crystal  space group  case  functional  remark  result
Ga4PAs2Sb  Pm  neutral V_Ga (next to 3 As and 1 Sb), 32-atom host supercell, chemical potentials taken from the elemental phases  r²SCAN  doubtful  E_form 2.6 eV
Ca6ZnAl  I4/mmm  (100) surface, 7.9 Å thick film  r²SCAN+rVV10  doubtful: it includes the strain energy of another functional's geometry  surface energy σ 0.7 J/m^2
SrMnF6  R-3m  S_F, 1 out of 24  HSE  doubtful: the run may have ended in a false, metastable or unconverged electronic or spin state  calculated max. energy gap near E_F 2.471 eV; calculated electronic gap between occupied and empty levels 2.471 eV; M_tot per cell 13 μ_B
delta-Pd2Al3  P-3m1  (10-10) surface, 10.9 Å film  r²SCAN  -  density of states N(E) averaged over approximately E_F ± 0.2 eV 0.350 states/eV per atom
Au2SbTe  R-3m  -  GGA-PBEsol  -  density of states N(E) averaged over approximately E_F ± 0.2 eV 0.536 states/eV per atom; average Fermi velocity 9.197 10⁵ m/s; Hill shear modulus 20.97 GPa; Hill-averaged Young's modulus 58.67 GPa; c11 127.9 GPa; c12 74.01 GPa
HfPd9Sn2  P4/mmm  neutral V_Pd (site 3 of 4), 24-atom host supercell, chemical potentials taken from the elemental phases  GGA-PBEsol  -  E_form 1.5 eV
In2AlBSb4  Pmm2  Ga_B, 1 out of 4  GGA-PBEsol  -  ΔE_sub -2.0 eV
Zn2OSe  I-42d  -  r²SCAN  -  a-axis length 5.097 angstrom; length of lattice vector c 10.15 angstrom
Ba2MgP2  Cmc2_1  (100) surface, 6.6 Å thick film  r²SCAN  -  surface energy σ 0.9 J/m^2
Rb2CuVS4  Fddd  -  HSE  -  calculated minimum direct energy gap 2.614 eV
Sr2Pt4AlGe3  P-4m2  -  r²SCAN  -  a-axis length 4.358 angstrom; length of lattice vector c 10.32 angstrom
BaAg2  P6/mmm  (11-20) surface, 7.2 Å thick film  GGA-PBEsol  -  E_vac − E_F 3.1 eV
FeCoNi2  P-3m1  (11-20) surface, 6.2 Å thick film  r²SCAN  -  calculated energy band gap 0.0 eV
CrIr2Rh  I-4m2  (100) surface, 3.8 Å thick film  r²SCAN+rVV10  doubtful  E_vac − E_F 4.8 eV
LaAu2ZnGa2  P-3m1  (11-20) surface, 6.6 Å film  HSEsol  -  E_vac − E_F 4.0 eV
K2HgTe2  Ibam  Sb_Te, 1 out of 12  SevenNet-0 (machine-learned potential)  -  ΔE_sub 1.2 eV
Zr3ZnO  Cmcm  (110) surface, 9.7 Å thick film  LDA  -  density of states N(E) averaged over approximately E_F ± 0.2 eV 0.991 states/eV per atom
Cu3AsTe4  Pmn2_1  (010) surface, 14.3 Å thick film  GGA-PBEsol  -  surface energy σ 0.3 J/m^2
HfTaSe  P4/nmm  -  r²SCAN+D3(BJ)  -  volume 20 Å³/atom
D019 Co3Pt  P63/mmc  neutral Co vacancy, 24-atom cell  r²SCAN  -  density of states N(E) averaged over approximately E_F ± 0.4 eV 0.712 states/eV per atom; spin polarization near E_F -64.06 %; M_tot per cell 35.18 μ_B; largest on-site spin moment 2.107 μ_B
Cd5STe2Se2  C2/m  -  MACE-MPA-0 (machine-learned potential)  -  bulk modulus B_0 45 GPa
Tl4STe  P-1  -  r²SCAN-L  -  calculated energy band gap 0.0 eV
Sb4O2S2TeSe  Cm  -  HSE06+D3(BJ)  doubtful: it includes the strain energy of another functional's geometry  Sb2OSSe–Sb2OSTe mixing energy (C2/m endmembers as reference) 3.146 meV per atom
Sr2Cu4Ga3Sn  P-4m2  -  rev-vdW-DF2  -  density of states N(E) averaged over approximately E_F ± 0.4 eV 0.462 states/eV per atom